Calculated properties

Q: What does DFT-PBE give for Mg2STe (P-6m2) (on the lattice of Fe2STe)?
A: The mean NN distance is 2.537 Å and the ⟨d_NN⟩ (Mg site, 7-fold coordination) is 2.559 Å.

Task: estimate the DFT-PBEsol result for FeAu7 (I4/mmm).
Answer: density of states N(E) averaged over approximately E_F ± 0.4 eV 0.730 states/eV per atom and largest local magnetic moment (spin contribution) 3.125 μ_B